With HSE06, we obtain for the complex formed by substitutional Ti on the Al site and substitutional S on the N site in AlN (aluminum nitride) (charge 0, spin 1, about C3v symmetry, nucleus: Al with 3 N at 1.85 to 1.87 Å and 1 S at 2.20 Å, 3.76 Å from the atom with the most spin, mean of 3 alike) a ²⁷Al nuclear quadrupole coupling constant (NQCC) of 9.63 MHz, an EFG asymmetry parameter η of 0.34, a site spin magnetisation (Voronoi-cell integration) of 0.014 electrons, a local s-channel spin population (PAW-sphere projection) of 0.002 electrons, a Np↑ − Np↓ in the atom's PAW sphere of 0.005 electrons and a d contribution to the site's PAW-sphere spin magnetisation of 0.001 electrons.